Calculated properties

Hf4SSe6Te (Pm), +1.2% (001) biaxial strain; PBE+D3(BJ); energy relative to the unstrained cell: 2.735 meV/atom; mean in-plane stress, positive in tension: 1.476 GPa
LaRh3B (Pm-3m); DFT-r2SCAN (remark: without LO-TO splitting); top optical phonon: 451 cm⁻¹
Pb2AlTaO6 (P4/mmm); DFT-PBEsol (remark: doubtful); mean electron mass: 0.41 electron masses
WCoGe2Si2 (P4/mmm); DFT-PBEsol; density of states within about 0.2 eV of the Fermi level: 0.311 states/eV per atom; Drude plasma energy (mean over directions): 4.426 eV; Drude plasma energy (in the basal plane): 4.763 eV; Drude plasma energy (along c): 3.661 eV; resistivity times mean free path, ρλ (mean over directions): 17.12 10⁻¹⁶ Ω m²; resistivity times mean free path, ρλ (in the basal plane): 15.40 10⁻¹⁶ Ω m²